Simulation summary

Q: What does rev-vdW-DF2//r²SCAN+rVV10 give for the reaction Mg(C5H5)2(g) → MgC5H5* + C5H5* (dissociative adsorption; MgC5H5 goes to the Ga atom and C5H5 to the P atom) at two top atoms that face each other across a trough (bare Ga and bare P) on clean GaP(110) (1.25 nm² cell) (remark: not checked against measurements)?
A: The adsorption energy prior to reaction, negative for binding is -0.95 eV and the reaction energy relative to the separated reactants is -0.15 eV.

Task: estimate the r2SCAN result for N_P at the In core of the 90° Shockley partial dislocation in indium(III) phosphide (InP) in F-43m (Burgers vector 1/6⟨112⟩, line along ⟨110⟩, glide plane (111), core structure: glide set, with the double-period reconstruction, one defect per 16.7 Å of line).
Answer: N nearest-neighbour distance at the dislocation core (q = 0) 2.19 Å, q_Löwdin(N) at the dislocation core, defect charge q = 0 -0.82 e, separation between the most favourable binding site and the centre of the dislocation core in charge state 0 5.2 Å and excess Voronoi volume of its most stable site in the clean dislocation core, for charge state 0 -1.9 %

Q: What does RPBE give for Li diffusion along the Σ5 (310)[001] symmetric tilt grain boundary in fcc Rh (remark: the same calculation in r2SCAN missed its lab check)?
A: The relative energy of substitutional Li, referenced to the most stable Li state there is 0.00 eV, the energy difference between the substitutional Li–vacancy pair on Rh sites and the most stable state of Li there is 1.14 eV and the energy penalty for Li as an interstitial or interstitialcy relative to its most stable state there is 0.41 eV.

Q: What does LAK on r²SCAN geometries give for heavily titanium-doped GaN (P63mc, 2.78% of the gallium replaced, 1.2×10²¹ dopant atoms/cm³) (neutral dopant array, unrelaxed cell (undoped r2SCAN lattice), site symmetry m, SOC off) (remark: not checked against measurements)?
A: The theoretical band gap of the pristine host is 2.704 eV.